Calculations on BiMgTi(PO4)3 in R3c, no. 161 with DFT (r2SCAN) yield a Pugh's ratio B/G of 1.78, a speed of longitudinal sound waves of 6.69 km s⁻¹, a transverse sound velocity of 3.79 km s⁻¹, a mean sound speed of 4.22 km s⁻¹, a θ<sub>Debye</sub> of 542 K and a theoretical minimum κ<sub>L</sub> of 1.5 W m⁻¹ K⁻¹.

With r²SCAN+rVV10, we obtain for La<sub>8</sub>Ge<sub>3</sub>PTe<sub>4</sub> in #166 (remark: metallic, and in good metals electrons carry most of the heat) a Pugh's ratio B/G of 1.69, a speed of longitudinal sound waves of 4.23 km s⁻¹, a transverse sound velocity of 2.43 km s⁻¹, a mean sound speed of 2.70 km s⁻¹, a θ<sub>Debye</sub> of 253 K and a theoretical minimum κ<sub>L</sub> of 0.50 W m⁻¹ K⁻¹.